Calculated properties

SrPbZr2O6 (I4mm) by GGA-PBE (remark: doubtful) → orientationally averaged effective hole mass (harmonic average) 1.642 m0
rhombohedral BiAlO₃ (R3c), -2.25% biaxial strain in the (0001) plane, other dimensions held by GGA-PBEsol → orientationally averaged effective hole mass (harmonic average) 1.461 m0, energy relative to the unstrained structure 16.66 meV atom⁻¹, half-trace of the in-plane stress tensor (compression negative) -10.82 GPa
YGaAl2N4 (P3m1) by r²SCAN → orientationally averaged effective hole mass (harmonic average) 0.874 m0
Rb₂PbGeO₄ (C2), on the lattice of Cs2PbGeO4 by LDA (remark: doubtful) → orientationally averaged effective hole mass (harmonic average) 5.046 m0
Tl₃GeF₇ (P4/mbm) by GGA-PBEsol → orientationally averaged effective hole mass (harmonic average) 1.143 m0
K₃TaNb₂O₉ (Cm), -1% biaxial strain in the (100) plane by GGA-PBE (remark: doubtful) → orientationally averaged effective hole mass (harmonic average) 1.531 m0
WMoS3Se (Cm), +1.5% biaxial strain in the (100) plane, other dimensions held by GGA-PBE → orientationally averaged effective hole mass (harmonic average) 0.740 m0
Li₃SrAlTe₄ (P4̄3m), +1% biaxial strain in the (001) plane by LDA → orientationally averaged effective hole mass (harmonic average) 0.700 m0, energy relative to the unstrained structure 0.921 meV atom⁻¹, half-trace of the in-plane stress tensor (compression negative) 0.483 GPa
PbGeTi2O6 (I4mm) by GGA-PBE → orientationally averaged effective hole mass (harmonic average) 0.871 m0
Ca₂ZrTiO₆ (Pmm2) by r²SCAN (remark: doubtful) → orientationally averaged effective hole mass (harmonic average) 1.753 m0
Mg₄CdZnO₆ (P2/m) by LDA (remark: doubtful) → orientationally averaged effective hole mass (harmonic average) 1.127 m0
Sr₂LaRuO₆ (R3̄), +3% biaxial strain in the (11-20) plane, other dimensions held by GGA-PBE (remark: doubtful) → orientationally averaged effective hole mass (harmonic average) 3.295 m0